{"compound": "orthorhombic Ti₅Pb", "space_group": "Cmmm", "method": "RPA@r2SCAN", "formation energy [eV/atom]": -0.1}
{"compound": "tetragonal TaPd₂Ni", "space_group": "I4/mmm", "method": "EAM (force field)", "remark": "doubtful: it relaxed to a cell whose proportions differ from the given one's by over 8%", "C44 [GPa]": 58.43, "ν (Hill average)": 0.420, "polycrystalline longitudinal elastic wave velocity vl [km s⁻¹]": 4.510, "vt (polycrystal) [km s⁻¹]": 1.676, "θD from the mean sound velocity [K]": 231.4}
{"compound": "trigonal HfZrTiSe₆", "space_group": "P312", "method": "r2SCAN+rVV10", "calculated energy band gap [eV]": 0.3}
{"compound": "trigonal ordered MgS₀.₁₂₅Se₀.₈₇₅", "space_group": "P3m1", "system": "under biaxial strain of -1.5% in the (0001) plane", "method": "HSE06 hybrid DFT", "volume [Å³ per atom]": 25}
{"compound": "monoclinic Cs₂BaCd₂Se₄", "space_group": "C2/m", "system": "fixed Cs₂BaCd₂Te₄ cell", "method": "ωB97X", "calculated energy band gap [eV]": 6.3}
{"compound": "PtPdAgIn", "space_group": "Pmmm", "method": "DFT (PBEsol)", "formation energy [eV/atom]": -0.4}
{"compound": "triclinic PF₄", "space_group": "P1", "system": "fixed AsF₄ cell", "method": "vdW-DF-C09", "CBM effective mass [mₑ]": 1.86}
{"compound": "trigonal CoNiIr", "space_group": "P3m1", "method": "SevenNet-0 (machine-learned potential)", "volume [Å³ per atom]": 12}
{"compound": "cubic ordered CdS₀.₂₅Te₀.₇₅", "space_group": "P-43m", "method": "r2SCAN+D3(BJ)", "harmonic average of the effective mass of holes over crystal directions [mₑ]": 0.227}
{"compound": "orthorhombic Fe₃GaN", "space_group": "Cmcm", "system": "under biaxial strain of +1.5% in the (001) plane", "method": "HSE06 hybrid DFT", "DOS within ~0.2 eV of EF [states/eV per atom]": 0.222, "degree of spin polarisation around EF [%]": -14.63, "max. atomic spin moment ms [Bohr magnetons]": 3.267}
{"compound": "rhombohedral Ti₂V₂C₃", "space_group": "R3m", "system": "under biaxial strain of +2% in the (0001) plane", "method": "DFT (PBEsol)", "DOS within ~0.2 eV of EF [states/eV per atom]": 0.524, "total energy per atom referenced to zero strain [meV atom⁻¹]": 10.98, "mean biaxial stress (tension positive) [GPa]": 8.560}
{"compound": "trigonal Y₃TiAl₂O₉", "space_group": "P-3m1", "method": "HSE06 hybrid DFT", "calculated energy band gap [eV]": 0.0}